Computed values

tetragonal SbRuO3 (P4mm) | PBE+rVV10L+U | density of states within about 0.2 eV of the Fermi energy 0.429 states/eV per atom
orthorhombic TaTi2Co6 (C222) | r²SCAN | density of states within about 0.2 eV of the Fermi energy 1.015 states/eV per atom | spin polarization around the Fermi energy -41.09 % | maximum spin magnetic moment on a single atom 1.286 μ_B
tetragonal LiBi (P4/mmm), at 4 GPa | PBE+D3 (remark: doubtful) | density of states within about 0.2 eV of the Fermi energy 0.307 states/eV per atom
tetragonal TlAsGe2N4 (I-4), at 4 GPa | GGA-PBEsol | density of states within about 0.2 eV of the Fermi energy 0.693 states/eV per atom
tetragonal KLaNb2O6 (P4/mmm) | vdW-DF2 | density of states within about 0.2 eV of the Fermi energy 0.309 states/eV per atom
TiVGe4 (F222), +1% uniaxial strain along [010] | r²SCAN | density of states within about 0.2 eV of the Fermi energy 0.431 states/eV per atom | strain-induced change in total energy 1.148 meV/atom | longitudinal stress in uniaxial tension (+) or compression (−) 2.205 GPa
RuCoNiSi6 (Imm2), at 4 GPa | MS2 | density of states within about 0.2 eV of the Fermi energy 0.308 states/eV per atom
orthorhombic Rh3Pt (Imm2) | GGA-PBE | density of states within about 0.2 eV of the Fermi energy 1.811 states/eV per atom | mean Fermi velocity ⟨vF⟩ 3.159 10⁵ m/s